## tetragonal BaPbO3 in I4/mcm, +2% biaxial strain in the (100) plane
r²SCAN results
lattice parameter c: 8.882 Å
theoretical density: 8.088 g/cm³
mean nearest-neighbour (NN) spacing: 2.294 Å
shortest Ba–neighbor distance in the first coordination shell: 2.796 Å
maximum first-shell bond length around barium: 3.069 Å
out-of-plane strain ε⊥ for the (100) orientation: -1.699 %
observed: unstrained BaPbO3 (perovskite, Pm-3m): density 8.3 g/cm³

## trigonal HfTi3Si2C6 in P3m1, ε_biax = -0.75% in the (0001) plane
r²SCAN results
out-of-plane strain ε⊥ for the (0001) orientation: 0.543 %

## cubic ScCoPdIn in F-43m
LDA (VWN) results
DOS within ~0.2 eV of EF: 0.742 states/eV per atom
average band velocity magnitude at EF: 3.743 10⁵ m/s
spin polarization near EF: -7.79 %
maximum atom-resolved spin moment: 0.526 μB

## tetragonal YTaAs in I4/mmm
LDA results
remark: doubtful
DOS within ~0.4 eV of EF: 0.608 states/eV per atom

## PdIn in Pm-3m
mBEEF results
average volume per atom: 17 Å³ per atom

## Ge5Si3 in R3m, +1.2% uniaxial strain along [11-20]
HSEsol results
computed smallest valence-to-conduction band gap at the same k-point: 1.206 eV
elastic strain energy: 1.497 meV per atom
σ (uniaxial, tension positive): 1.861 GPa

## monoclinic NaSr2LaS4 in P2/m
PBEsol+D3 results
ΔEf: -2.2 eV atom⁻¹

## monoclinic Cs4Pt2S2TeSe in Cm, under 2 GPa pressure
PBEsol results
remark: doubtful
average electronic part of the relative permittivity: 6.718
orientationally averaged refractive index in the long-wavelength limit: 2.592